First-principles data

At the DFT (PBEsol) level, the (001) PdAg₂ surface (I4/mmm) (film thickness 5.9 Å) shows a density of electronic states g(E) within roughly 0.2 eV on either side of the Fermi level of 0.367 states/eV per atom. According to DFT (r2SCAN), the (100) BaScAu surface (P4/nmm) (film thickness 9.6 Å) has a density of electronic states g(E) within roughly 0.2 eV on either side of the Fermi level of 1.280 states/eV per atom. At the DFT (r2SCAN) level, the (110) Fe₃Co₂ surface (P4/mmm) (film thickness 4.0 Å) shows a density of electronic states g(E) within roughly 0.2 eV on either side of the Fermi level of 0.761 states/eV per atom and a maximum local spin moment of 3.075 Bohr magnetons. At the DFT (r2SCAN) level, the (100) surface of Ta5Mo4 (I4/mmm) (9.6 Å film) shows a density of electronic states g(E) within roughly 0.2 eV on either side of the Fermi level of 0.898 states/eV per atom. According to hybrid DFT (HSE06), the (112̄0) CuO₂Br surface (R3̄m) (film thickness 7.9 Å) has a density of electronic states g(E) within roughly 0.2 eV on either side of the Fermi level of 0.199 states/eV per atom, an electron spin polarization in an energy window around EF of 7.34 % and a maximum local spin moment of 0.940 Bohr magnetons. At the DFT (PBEsol) level, YAg2Al2 (P4/nmm) shows a density of electronic states g(E) within roughly 0.2 eV on either side of the Fermi level of 0.519 states/eV per atom. According to HISS, the (010) surface of Ag2Al (P21/m) (10.4 Å film) (remark: doubtful) has a density of electronic states g(E) within roughly 0.2 eV on either side of the Fermi level of 0.233 states/eV per atom. According to DFT (PBEsol), the (101̄0) Sc₃Ga₄Ge₂ surface (P6̄2m) (film thickness 11.9 Å) has a density of electronic states g(E) within roughly 0.2 eV on either side of the Fermi level of 0.559 states/eV per atom.